| Formula | Space group | System | Functional | Remark | Result |
|---|---|---|---|---|---|
| Zr7C3N4 | C2/m, #12 | neutral nitrogen self-interstitial, 42-atom cell | DFT (PBEsol) | - | density of states within about 0.4 eV of the Fermi level 0.260 states/eV per atom |
| ZrTi2InB | P2/m, #10 | hafnium substituting for zirconium, 1 in 6 | DFT (r2SCAN) | - | substitution energy 0.05 eV |
| SrPtGa3 | Cmcm | (100) surface, 9.4 Å film | HSEsol | doubtful | density of states within about 0.2 eV of the Fermi level 0.344 states/eV per atom |
| PdNi7(11-20) surface | R-3m, #166 | 6.3 Å film | DFT (PBEsol) | - | density of states within about 0.2 eV of the Fermi level 1.744 states/eV per atom; spin polarisation near the Fermi level -77.01 %; largest spin moment on one atom 0.846 μB |